Calculated properties

Compound & Case & Method & Remark & ⟨E$_{onset}$⟩ of the O K edge (mean of 34 sites, σ$_{abs}$ = 0.25 Mb, broadening 1 eV, aligned to exp. ZnO peak) [eV] & 34-site minimum of the O K-shell photoabsorption threshold E$_{th}$ (0.25 Mb crossing, 1 eV smearing, calibrated to the experimental ZnO peak position) [eV] & Onset energy E$_{onset}$ of the O K absorption edge at 0.25 Mb (largest of 34 site values, 1 eV broadening, calibrated against the measured ZnO peak) [eV] & O K-edge onset std. dev. (1σ, 34 sites) [eV] & O K-edge absorption onset averaged over the 4 sites bonded to 2 In and 1 Ga (0.25 Mb threshold, 1 eV broadening, calibrated to the measured ZnO peak) [eV] & O K-edge absorption onset averaged over the 3 sites bonded to 2 In and 2 Zn (0.25 Mb threshold, 1 eV broadening, calibrated to the measured ZnO peak) [eV] \\
\hline
amorphous InGaZnO4 (cooled at 270 K/ps) & O atom (of those within 4 Å) whose 1s level changes most at an O vacancy (charge +2) & LAK with a full core hole on r2SCAN geometries & such values missed their lab check; a learned potential made the glass; some sites aren't minima in HSE06; some sites include a lasting rearrangement of the glass & 531.80 & 530.06 & 532.66 & 0.69 & 531.20 & 531.73 \\